We ran r2SCAN+D4 on AsOF3 (space group Imm2) and found that its ΔHf is -1.7 eV atom⁻¹. We ran PBEsol+DMFT at 600 K with U = 4 eV and a fixed double counting on PdNi (space group P4/nmm, tetragonal) (u: 4.0, double counting: fixed, kelvin: 600) and found that its magnetic-ion contribution to the states at the poorer edge of the DMFT gap (0 if there is no gap or a wide band sets it) is 0.0 %. When VMnKO4 (space group Cmcm, orthorhombic) is calculated with r2SCAN+U, the maximum atomic magnetic moment μ_max is 3.98 μ_B, the saturation magnetisation μ_0M_s is 0.00 T and the energy advantage of parallel spin alignment over the best alternative arrangement is -5 meV per magnetic atom. When NiFeCs2H6 (space group Fm-3m, cubic) is calculated with r2SCAN+rVV10, the maximum atomic magnetic moment μ_max is 3.32 μ_B, the saturation magnetisation μ_0M_s is 0.00 T, the spin polarization ratio at the Fermi energy (absolute value) is 0.0 % and the energy advantage of parallel spin alignment over the best alternative arrangement is -21 meV per magnetic atom. We ran PBE on BaLi2RbH5 (space group P4/mmm, tetragonal) and found that its mean atomic volume is 15 Å³/atom. When Sm2MnMoO6 (space group P21/c) is calculated with r2SCAN+U, the ΔHf is -3.0 eV atom⁻¹. When Bi2TlO4Br (space group P4/mmm, tetragonal) is calculated with vdW-DF-cx, the calculated band gap is 1.2 eV. Measurements on MnO2 (phase not stated) find a density of 5.03 g/cm³ (synthetic) and a cohesive energy of 1299.1 kJ/mol (enthalpy of atomisation at 298 K). When MnO2 (space group P2/m, monoclinic) is calculated with PBE, the D_calc is 5.11 g/cm3, the decomposition energy ΔEd (compound minus competing phases) is 46 meV/atom and the cohesive energy (E_coh) is 5.02 eV atom⁻¹. We ran r2SCAN+rVV10 on Li5BiS4 (space group Aem2) and found that its mean atomic volume is 18 Å³/atom. When Ru2LaB2 (space group I4/mmm, tetragonal) is calculated with r2SCAN, the net magnetization is 0.0 μB/atom. When CaO2H2 (P-3m1) is measured, the cohesive energy is 2097.9 kJ/mol, or 4.3487 eV per atom (298 K, enthalpy of atomisation at 298.15 K). When CaO2H2 (hexagonal, P-3m1) is measured, the density is 2240 kg/m³ (298 K). When CaO2H2 (space group Fdd2, orthorhombic) is calculated with r2SCAN+rVV10, the D_calc is 2.42 g/cm3, the decomposition energy ΔEd (compound minus competing phases) is 56 meV/atom and the cohesive energy (E_coh) is 4.51 eV atom⁻¹. We ran r2SCAN+U+rVV10 on FeLaI5Br (space group P1, triclinic) and found that its net magnetization is 0.0 μB/atom.